CaCoSi₂O₆ (space group C2/c)
functional: r2SCAN+U
mean Bader charge (Ca): 1.64 e
mean Bader charge (Co): 1.46 e
mean Bader charge (Si): 3.32 e
mean Bader charge (O): -1.62 e

ScZrSb₂ (space group R-3m)
functional: r2SCAN+rVV10
mean Bader charge (Sc): 1.55 e
mean Bader charge (Zr): 1.53 e
mean Bader charge (Sb): -1.54 e

Rb₂PbF₆ (space group P-3m1)
functional: r2SCAN
mean Bader charge (Rb): 0.92 e
mean Bader charge (Pb): 2.47 e
mean Bader charge (F): -0.72 e

Ca₄CeN₄ (space group C2/m)
functional: r2SCAN
mean Bader charge (Ca): 1.40 e
mean Bader charge (Ce): 1.96 e
mean Bader charge (N): -1.89 e

TlAsH2Cl8 (space group P-1)
functional: r2SCAN+rVV10
mean Bader charge (Tl): 1.39 e
mean Bader charge (As): 1.35 e
mean Bader charge (H): 0.42 e
mean Bader charge (Cl): -0.45 e

Nb₃AlB₄ (space group Pmmm)
functional: r2SCAN
mean Bader charge (Nb): 1.04 e
mean Bader charge (Al): 0.83 e
mean Bader charge (B): -0.98 e

LiTlNpS₃ (space group Cmcm)
functional: r2SCAN
mean Bader charge (Li): 0.87 e
mean Bader charge (Tl): 0.66 e
mean Bader charge (Np): 2.04 e
mean Bader charge (S): -1.19 e

Ca2PtSi2 (space group P4/mbm)
functional: r2SCAN
mean Bader charge (Ca): 1.32 e
mean Bader charge (Pt): -1.51 e
mean Bader charge (Si): -0.56 e

Y₂Pd₉Sn (space group P4/mmm)
functional: r2SCAN
mean Bader charge (Y): 1.74 e
mean Bader charge (Pd): -0.48 e
mean Bader charge (Sn): 0.88 e

Sc₅AgGa₂ (space group I4/mcm)
functional: r2SCAN
mean Bader charge (Sc): 1.35 e
mean Bader charge (Ag): -2.67 e
mean Bader charge (Ga): -2.05 e

NiRh5Pt4 (space group P4/mmm)
functional: r2SCAN
mean Bader charge (Ni): 0.25 e
mean Bader charge (Rh): 0.11 e
mean Bader charge (Pt): -0.20 e

RuRhAl₂ (space group Fm-3m)
functional: r2SCAN
mean Bader charge (Ru): -2.10 e
mean Bader charge (Rh): -2.08 e
mean Bader charge (Al): 2.09 e

Cr5B2P (space group I4/mcm)
functional: r2SCAN
mean Bader charge (Cr): 0.72 e
mean Bader charge (B): -1.09 e
mean Bader charge (P): -1.44 e

Ba₂FeReO₆ (space group I4/mmm)
functional: r2SCAN+U
mean Bader charge (Ba): 1.60 e
mean Bader charge (Fe): 1.52 e
mean Bader charge (Re): 2.78 e
mean Bader charge (O): -1.25 e

CoIrPt (space group I4mm)
functional: r2SCAN
mean Bader charge (Co): 0.54 e
mean Bader charge (Ir): -0.21 e
mean Bader charge (Pt): -0.33 e

La₃SbO₃ (space group C2/m)
functional: r2SCAN
mean Bader charge (La): 1.95 e
mean Bader charge (Sb): -1.66 e
mean Bader charge (O): -1.40 e

NbB₅O₁₀ (space group P2₁/c)
functional: r2SCAN
mean Bader charge (Nb): 2.87 e
mean Bader charge (B): 2.43 e
mean Bader charge (O): -1.50 e

CeCuGe (space group P6₃/mmc)
functional: r2SCAN
mean Bader charge (Ce): 1.54 e
mean Bader charge (Cu): -0.40 e
mean Bader charge (Ge): -1.14 e

Pd₃PtCu₆ (space group P2₁/m)
functional: r2SCAN
mean Bader charge (Pd): -0.28 e
mean Bader charge (Pt): -0.55 e
mean Bader charge (Cu): 0.23 e

Cr₂VS₄ (space group C2/m)
functional: r2SCAN
mean Bader charge (Cr): 1.38 e
mean Bader charge (V): 1.36 e
mean Bader charge (S): -1.03 e

CmPt₂Sn (space group P6₃/mmc)
functional: r2SCAN
mean Bader charge (Cm): 1.59 e
mean Bader charge (Pt): -1.11 e
mean Bader charge (Sn): 0.62 e

wurtzite MnS
functional: r2SCAN
mean Bader charge (Mn): 1.23 e
mean Bader charge (S): -1.23 e

Y₂NbRh₅Zn₂ (space group P4/mbm)
functional: r2SCAN
mean Bader charge (Y): 1.73 e
mean Bader charge (Nb): 1.32 e
mean Bader charge (Rh): -0.99 e
mean Bader charge (Zn): 0.09 e

SrCaAg₂ (space group P4/mmm)
functional: r2SCAN
mean Bader charge (Sr): 1.27 e
mean Bader charge (Ca): 1.34 e
mean Bader charge (Ag): -1.31 e

Hf4InC2Te (space group P-6m2)
functional: r2SCAN
mean Bader charge (Hf): 1.68 e
mean Bader charge (In): -0.95 e
mean Bader charge (C): -2.30 e
mean Bader charge (Te): -1.15 e

Hf₆MnIn₂ (space group P-62m)
functional: r2SCAN
mean Bader charge (Hf): 0.81 e
mean Bader charge (Mn): -2.00 e
mean Bader charge (In): -1.44 e

Mg₂Pt₃Zn₂ (space group C2/m)
functional: r2SCAN
mean Bader charge (Mg): 1.62 e
mean Bader charge (Pt): -1.40 e
mean Bader charge (Zn): 0.47 e

MnNi₄Pt (space group F-43m)
functional: r2SCAN
mean Bader charge (Mn): 0.94 e
mean Bader charge (Ni): -0.05 e
mean Bader charge (Pt): -0.74 e

ZrNi₅Sb (space group P4/mmm)
functional: r2SCAN
mean Bader charge (Zr): 1.58 e
mean Bader charge (Ni): -0.34 e
mean Bader charge (Sb): 0.13 e

Ra3CoO5 (space group I4/mcm)
functional: r2SCAN+U
mean Bader charge (Ra): 1.60 e
mean Bader charge (Co): 1.65 e
mean Bader charge (O): -1.29 e

Sr₂CuMnO₃S (space group P4/nmm)
functional: r2SCAN
mean Bader charge (Sr): 1.56 e
mean Bader charge (Cu): 0.43 e
mean Bader charge (Mn): 1.69 e
mean Bader charge (O): -1.36 e
mean Bader charge (S): -1.18 e

BaY₂PtO₅ (space group P4/mbm)
functional: r2SCAN
mean Bader charge (Ba): 1.54 e
mean Bader charge (Y): 2.20 e
mean Bader charge (Pt): 0.70 e
mean Bader charge (O): -1.33 e